{"formula": "Ti2Ta2NbVC6", "sg": "Amm2", "case": "-1.5% uniaxial strain along [001]", "xc": "CHGNet 0.3.0 (machine-learned potential)", "volume per atom [Å³/atom]": 11}
{"formula": "NaNdZr2O6", "sg": "Fm-3m", "xc": "DFT-PBE", "electronic density of states near the Fermi level (within about 0.2 eV) [states/eV per atom]": 0.847, "near-EF spin polarization [%]": 88.74, "maximum site-projected spin moment [μ_B]": 2.997}
{"formula": "GeSb₂S₄", "case": "two-dimensional crystal, strained +0.5% along both in-plane axes", "xc": "optB88-vdW", "remark": "doubtful", "ionization potential (IP) [eV]": 5.2}
{"formula": "Al₂GaB₃N₆", "sg": "P3m1", "xc": "DFT-r2SCAN", "length of lattice vector a [angstrom]": 2.861, "lattice parameter c [angstrom]": 14.10, "calculated density [g/cm³]": 3.990, "mean nearest-neighbor separation [angstrom]": 1.658, "minimum first-shell distance around Al [angstrom]": 1.799, "first-shell Al bond distance (max.) [angstrom]": 1.879}
{"formula": "Ti₂CaPbO₆", "sg": "Cmcm", "xc": "DFT-PBEsol", "calculated density [g/cm³]": 6.289, "mean nearest-neighbor separation [angstrom]": 2.068, "length of lattice vector a [angstrom]": 7.713, "unit-cell edge length b [angstrom]": 7.775, "lattice parameter c [angstrom]": 7.731, "average Pb-site bond length (10 nearest neighbors) [angstrom]": 2.684}
{"formula": "PtTiSi₂", "sg": "Pmmm", "xc": "AM05", "electronic density of states near the Fermi level (within about 0.2 eV) [states/eV per atom]": 0.542, "mean magnitude of the group velocity on the Fermi surface [10⁵ m/s]": 4.408}
{"formula": "Ni₅Pt₃Si₄", "sg": "P3m1", "xc": "DFT-r2SCAN", "electronic density of states near the Fermi level (within about 0.4 eV) [states/eV per atom]": 0.400}
{"formula": "CuBS2", "sg": "R3m", "xc": "DFT-PBE", "volume per atom [Å³/atom]": 15}